Gd3Au3Bi4 in I-43d
functional: r²SCAN+rVV10
energy offset ΔE to the next same-spin valence band: 0.01 eV

SrAg2F6 (strontium silver fluoride) in P21/m
functional: DFT-r2SCAN
energy offset ΔE to the next same-spin valence band: 0.00 eV

Tl3Mn2SnF9 (thallium manganese tin fluoride) in P-3m1
functional: r²SCAN+U
energy offset ΔE to the next same-spin valence band: 0.62 eV

CaMoSbO6 in C2/c
functional: r²SCAN+U
energy offset ΔE to the next same-spin valence band: 0.00 eV

FeIn2Se4 in I-42m
functional: r²SCAN+rVV10
energy offset ΔE to the next same-spin valence band: 0.65 eV

FeMo3S4 in P-1
functional: DFT-r2SCAN
energy offset ΔE to the next same-spin valence band: 0.00 eV

Rb2Ac2PaSe6 (rubidium actinium protactinium selenide) in C2/m
functional: r²SCAN+rVV10
energy offset ΔE to the next same-spin valence band: 1.74 eV
absolute energy difference between the majority- and minority-spin VBMs: 1.78 eV

AuSe2Br6 in P-1
functional: r²SCAN+rVV10
energy offset ΔE to the next same-spin valence band: 1.12 eV

Na2MnGeBr6 in R3
functional: r²SCAN+U+rVV10
energy offset ΔE to the next same-spin valence band: 0.17 eV

MnPdPtO6 in P-31c
functional: DFT-r2SCAN
energy offset ΔE to the next same-spin valence band: 0.00 eV

MgRuO4 (magnesium ruthenium oxide) in P2/c
functional: DFT-r2SCAN
energy offset ΔE to the next same-spin valence band: 0.00 eV

Ni3OF5 in P1
functional: r²SCAN+U
energy offset ΔE to the next same-spin valence band: 0.06 eV

FePO4 in C2221
functional: r²SCAN+U
energy offset ΔE to the next same-spin valence band: 0.11 eV

K3CeSb2Te6 in C2/m
functional: r²SCAN+rVV10
energy offset ΔE to the next same-spin valence band: 0.69 eV
absolute energy difference between the majority- and minority-spin VBMs: 0.69 eV

CsCdVBr6 in C2
functional: r²SCAN+U+rVV10
energy offset ΔE to the next same-spin valence band: 0.04 eV

GaCrTeO6 in P42nm
functional: r²SCAN+U
energy offset ΔE to the next same-spin valence band: 0.00 eV